DFT results

Within HSE, HgCd3GeTe6 (C2) is found to have a formation energy of -0.4 eV atom⁻¹.
Within r²SCAN+rVV10, hexagonal Ti<sub>6</sub>Ru<sub>6</sub>AsP<sub>5</sub> (P-62m) is found to have a formation energy of -1.1 eV atom⁻¹.